DFT results

Crystal & System & Method & Remark & Result \\
\hline
α-cristobalite SiO$_{2}$(101) with 4.9 single Si-OH groups per nm² & reaction O-Sn(NMe2)3* + H2O → O-Sn(NMe2)2(OH)* + HNMe2 (co-reactant's ligand exchange; following O-H* + Sn(NMe2)4 → O-Sn(NMe2)3* + HNMe2; the grafted Sn is bonded to one O of the surface), 1.63 nm² cell & transition-state theory on ωB97M-V//r2SCAN+rVV10 with a CCSD(T) cluster correction & r2SCAN+rVV10 missed its lab check on barriers; a barrierless path may exist; a lower path may exist; the products lie above the transition state & log10 of the rate constant of crossing the barrier in s⁻¹ (from the adsorbed state, 400 °C) 9.2 \\
otherwise clean Si(001)-2×1, with its top layer of Ge & reaction Ge2H5* → GeH2* + GeH3* (decomposition of an adsorbed fragment; the group's GeH3 moves to a surface Ge atom that is three or more bonds from its site, and its Ge atom bonds to a surface Ge atom that is bonded to its site) at the two atoms of one dimer (Ge-Ge2H5 and Ge-H), 2.36 nm² cell & transition-state theory on r2SCAN+rVV10 & this method missed its lab check on barriers; a lower path may exist; other bonds change too & log10 of the rate constant of crossing the barrier in s⁻¹ (400 °C) -2.8; log10 of the rate constant of crossing the barrier in s⁻¹ (600 °C) 1.1; log10 of the rate constant of crossing the barrier in s⁻¹ (800 °C) 3.5; log10 of the rate constant of crossing the barrier in s⁻¹ (1000 °C) 5.2 \\
otherwise hydrogen-covered silicon (001)-(2×1) surface with SB steps in the rebonded configuration & reaction Si2H6(g) → Si2H5* + H* (dissociative adsorption) at the two atoms of the upper terrace's last dimer (bare Si and bare Si), 4.73 nm² cell & transition-state theory on HSE06-D3(BJ)//r2SCAN+rVV10 & r2SCAN+rVV10 missed its lab check on barriers; a bare dimer is flat rather than buckled in some state & log10 of the rate constant of crossing the barrier in s⁻¹ (from the adsorbed state, 800 °C) 10.5; log10 of the rate constant of crossing the barrier in s⁻¹ (from the adsorbed state, 1000 °C) 10.6 \\